DFT-r2SCAN predicts that Zr4ZnGa in P4/mcc has a lattice constant a of 6.822 Å, a lattice constant c of 5.213 Å, a density of 6.843 g/cm³, a mean distance to the nearest neighbour of 2.797 Å and a shortest distance between two atoms of 2.607 Å.
DFT-PBEsol predicts that neutral Al on the Pt site (AlPt) in TaPtAl in F-43m (24 atoms per supercell) (remark: doubtful: the moment doesn't fit the electron count, so bands are partly filled on this k-mesh) has a calculated widest gap near the Fermi level of 0.408 eV and a calculated gap between filled and empty levels of 0.000 eV.
DFT-PBEsol gives ordered Cd0.125Zn0.875S0.75Te0.25 in Cm a calculated widest gap near the Fermi level of 0.725 eV and a calculated gap between filled and empty levels of 0.725 eV.
PET-OMat-S (machine-learned potential) gives a neutral Si vacancy (VSi) (site 3 of 4) in Si7C3 in I-4m2 (C-rich limit, 50-atom supercell) a formation energy of -2.8 eV.
DFT-HSE06 gives Tl substituting for Hg (TlHg) in AgHg2GaTe4 in I-42m (on 1 of 8 sublattice sites) a calculated widest gap near the Fermi level of 0.220 eV.
DFT-r2SCAN predicts that the (11-20) surface of Zr4C3P in R-3m (5.1 Å film) has a density of states within about 0.2 eV of the Fermi level of 0.440 states/eV per atom.
DFT-r2SCAN gives RhNiCu2 in I-4m2 a formation energy of 0.1 eV per atom.
r2SCAN+SOC predicts that the (010) surface of Mg2Ir3Zn3 in Amm2 (film thickness 5.9 Å) has a work function of 4.7 eV.
PET-MAD-S 1.6 (machine-learned potential) gives SrCuGe in P2_13 a volume of 23 Å³ per atom.
DFT-r2SCAN gives the (11-20) surface of NiAgF2 in R-3m (film thickness 4.4 Å) a calculated band gap of 0.0 eV.
DFT-PBEsol predicts that Ta substituting for vanadium (Ta_V) (4-fold site) in K3V5O14 in P31m (on 1 of 10 sublattice sites) has a calculated widest gap near the Fermi level of 2.106 eV and a calculated gap between filled and empty levels of 2.106 eV.
optPBE-vdW predicts that a neutral Yb vacancy in YbHg in Pm-3m (32-atom cell, Yb-rich) (remark: doubtful: it includes the strain energy of another functional's geometry) has a formation energy of 2.0 eV.
rev-vdW-DF2 gives the (110) surface of HfTiAg2 in P4mm (9.4 Å film) (remark: doubtful: it includes the strain energy of another functional's geometry) a surface energy of 1.8 J/m².
DFT-HSE06 gives the (010) surface of NbWMo2 in Immm (film thickness 9.0 Å) (remark: doubtful: it includes the strain energy of another functional's geometry) a surface energy of 3.2 J/m².
vdW-DF2 gives the (100) surface of Sc5Co in C2/m (film thickness 10.1 Å) (remark: doubtful: it includes the strain energy of another functional's geometry) a surface energy of 1.0 J/m².
DFT-r2SCAN predicts that the (10-11) surface of Mg2Rh3Ge2 in R-3m (film thickness 7.2 Å) (remark: doubtful) has a density of states within about 0.2 eV of the Fermi level of 0.581 states/eV per atom.
DFT-r2SCAN gives N substituting for O (NO) (site 1 of 2) in Mn2InTaO6 in R3 (on 1 of 24 sublattice sites) a lattice constant a of 5.338 Å, a lattice constant c of 14.28 Å, a mean distance from the doped site to its 4 nearest neighbours of 2.060 Å and a change in volume per atom of -0.536 %.
DFT-PBEsol gives Zr substituting for Hf (next to 6 Fe, 6 Hf and 2 Rh) in Hf6Fe5Rh in C2/m (1 in 12) a substitution energy of 0.2 eV.
DFT-r2SCAN gives a neutral Nb vacancy in Rb3NbSeTe3 in R3m (32-atom cell) a net spin moment of the cell of 0.999 μB and a largest spin moment on one atom of 0.128 μB.
MACE-MPA-0 (machine-learned potential) gives ordered Na0.5Li0.5H3Si2O6 in Cc a shear modulus (Hill average) of 28.03 GPa, a Young's modulus (Hill average) of 67.90 GPa, a highest zone-centre vibration of the computed cell of 3555 cm⁻¹, an energy of mixing from NaH3Si2O6 and LiH3Si2O6 in the Fdd2 structure of -0.081 meV/atom, a Poisson's ratio (Hill average) of 0.211 and a longitudinal speed of sound in a polycrystal of 5.968 km/s.
DFT-PBEsol predicts that a neutral Cu vacancy (VCu) (next to 4 Cu, 4 Pd and 4 Pt) in Pt2PdCu3 in P4/mmm (54 atoms per supercell) has a density of states within about 0.4 eV of the Fermi level of 1.087 states/eV per atom.
SOGGA predicts that the (100) surface of CsVSSe2 in P-1 (10.9 Å film) (remark: doubtful: it includes the strain energy of another functional's geometry) has a surface energy of 0.3 J/m².
DFT-r2SCAN predicts that a neutral Fe interstitial (Fe_i) in YFe2O4 in C2/m (28 atoms per supercell) has a net spin moment of the cell of 3.998 μB and a largest spin moment on one atom of 3.653 μB.
DFT-r2SCAN predicts that the (110) surface of Co4PtNi in Pmm2 (film thickness 8.2 Å) has a surface energy of 2.0 J/m².